Simulation summary

| Compound | Space group | System | Method | Average volume per atom [Å³ per atom] |
|---|---|---|---|---|
| Cd5HgSe4Te2 | P3m1, trigonal | +4.5% [11-20] uniaxial strain | Stillinger-Weber (force field) | 30.3 |